{"formula": "BaSrPd2Zn2", "sg": "P-3m1", "case": "Au_Zn center, 1 in every 8 substituted", "xc": "GGA-PBEsol", "remark": "doubtful", "density of states N(E) averaged over approximately EF ± 0.4 eV [states/eV per atom]": 0.397}
{"formula": "6H-BaFeO3", "case": "Co_Fe center (site 2 of 2), 1 in every 6 substituted", "xc": "GGA-PBEsol", "density of states N(E) averaged over approximately EF ± 0.4 eV [states/eV per atom]": 0.298, "spin polarization ratio near the Fermi energy [%]": -35.57, "M_tot per cell [μ_B]": 18.9, "largest atomic spin magnetic moment [μ_B]": 3.449}
{"formula": "Li2CuO2", "sg": "C2/m", "case": "Se_O center, 1 in every 12 substituted", "xc": "GGA-PBEsol", "remark": "doubtful: the moment doesn't fit the electron count, so bands are partly filled on this k-mesh", "density of states N(E) averaged over approximately EF ± 0.4 eV [states/eV per atom]": 0.248, "spin polarization ratio near the Fermi energy [%]": -18.17, "M_tot per cell [μ_B]": 4.233, "largest atomic spin magnetic moment [μ_B]": 0.536}
{"formula": "LaCu2Bi2S2O4", "sg": "I4/mmm", "case": "neutral Cu-on-S antisite, 33-atom cell", "xc": "r2SCAN+D3(BJ)", "density of states N(E) averaged over approximately EF ± 0.4 eV [states/eV per atom]": 0.315}
{"formula": "Hf4Zr8AgAu3", "sg": "I4/mmm", "xc": "r²SCAN", "density of states N(E) averaged over approximately EF ± 0.4 eV [states/eV per atom]": 0.820, "ΔH_mix relative to HfZr2Ag (P4/mmm) and HfZr2Au (P4/mmm) [meV per atom]": -1.373}
{"formula": "Ni4AlGe", "sg": "Pmc21", "case": "V_Ge⁰ center, calculated in a cell of 24 atoms", "xc": "GGA-PBEsol", "density of states N(E) averaged over approximately EF ± 0.4 eV [states/eV per atom]": 0.706}
{"formula": "MgTiZn2", "sg": "P4/mmm", "case": "V_Mg⁰ center, calculated in a cell of 32 atoms", "xc": "r2SCAN+rVV10", "density of states N(E) averaged over approximately EF ± 0.4 eV [states/eV per atom]": 0.532}
{"formula": "BaRu2AsP", "sg": "I4mm", "xc": "HSE12s", "density of states N(E) averaged over approximately EF ± 0.4 eV [states/eV per atom]": 0.277}
{"formula": "TaCr5", "sg": "Cmmm", "xc": "HSE", "density of states N(E) averaged over approximately EF ± 0.4 eV [states/eV per atom]": 0.421}
{"formula": "MnFe8Pt3", "sg": "Cmmm", "case": "V_Pt⁰ center (next to 10 Fe and 2 Mn), calculated in a cell of 24 atoms", "xc": "r²SCAN", "remark": "not the ground state", "density of states N(E) averaged over approximately EF ± 0.4 eV [states/eV per atom]": 0.731, "spin polarization ratio near the Fermi energy [%]": -65.33, "M_tot per cell [μ_B]": 57.95, "largest atomic spin magnetic moment [μ_B]": 3.798}
{"formula": "Ba2LaAu", "sg": "P4mm", "xc": "GGA-PBEsol", "density of states N(E) averaged over approximately EF ± 0.4 eV [states/eV per atom]": 1.310}
{"formula": "Ag2RhCl6", "sg": "R-3", "case": "Rh_Ag⁰ center, calculated in a cell of 36 atoms", "xc": "HSE06+D3(BJ)", "density of states N(E) averaged over approximately EF ± 0.4 eV [states/eV per atom]": 0.457}
{"formula": "KRb2Pb2Cl8", "sg": "P-1", "xc": "r²SCAN", "remark": "doubtful: the average over energy may be far from the value at the Fermi level itself, and can even change the other way", "density of states N(E) averaged over approximately EF ± 0.4 eV [states/eV per atom]": 0.277}
{"formula": "ScCu5", "sg": "F-43m", "xc": "rev-vdW-DF2", "density of states N(E) averaged over approximately EF ± 0.4 eV [states/eV per atom]": 0.534}
{"formula": "CoIn8", "sg": "P31m", "case": "neutral In vacancy (next to 1 Co and 8 In), 27-atom cell", "xc": "r²SCAN", "density of states N(E) averaged over approximately EF ± 0.4 eV [states/eV per atom]": 0.538}
{"formula": "AlB2-type ScB2", "case": "Sb_Sc center, 1 in every 8 substituted", "xc": "r2SCAN+SOC", "density of states N(E) averaged over approximately EF ± 0.4 eV [states/eV per atom]": 0.287}
{"formula": "V2AgGa", "sg": "P21/m", "xc": "LDA", "density of states N(E) averaged over approximately EF ± 0.4 eV [states/eV per atom]": 0.774}
{"formula": "Ba2AuSb", "sg": "P4/mmm", "case": "neutral Sb interstitial, 32-atom cell", "xc": "optB88-vdW", "density of states N(E) averaged over approximately EF ± 0.4 eV [states/eV per atom]": 0.431}
{"formula": "TaWMoP3", "sg": "P-6m2", "xc": "HSE", "density of states N(E) averaged over approximately EF ± 0.4 eV [states/eV per atom]": 0.352}
{"formula": "Ti4N3", "sg": "Cmmm", "xc": "LDA", "density of states N(E) averaged over approximately EF ± 0.4 eV [states/eV per atom]": 0.494}
{"formula": "Fe3Ni", "sg": "R-3m", "xc": "r²SCAN", "density of states N(E) averaged over approximately EF ± 0.4 eV [states/eV per atom]": 0.621, "spin polarization ratio near the Fermi energy [%]": -55.79, "largest atomic spin magnetic moment [μ_B]": 2.868}
{"formula": "Ta7In", "sg": "Cmmm", "case": "Hg substituting for In, 25% Hg", "xc": "optPBE-vdW", "density of states N(E) averaged over approximately EF ± 0.4 eV [states/eV per atom]": 0.845}
{"formula": "Mg3RuO6", "sg": "R-3", "case": "Mn_Ru center (site 2 of 2), 1 in every 4 substituted", "xc": "r2SCAN+rVV10", "density of states N(E) averaged over approximately EF ± 0.4 eV [states/eV per atom]": 0.337, "spin polarization ratio near the Fermi energy [%]": 83.35, "M_tot per cell [μ_B]": 7.001, "largest atomic spin magnetic moment [μ_B]": 2.507}
{"formula": "La3CoAl3Sn2", "sg": "P31m", "case": "Sn_Al⁰ center, calculated in a cell of 27 atoms", "xc": "HSE", "density of states N(E) averaged over approximately EF ± 0.4 eV [states/eV per atom]": 0.307, "spin polarization ratio near the Fermi energy [%]": 20.78, "M_tot per cell [μ_B]": 4.346, "largest atomic spin magnetic moment [μ_B]": 1.812}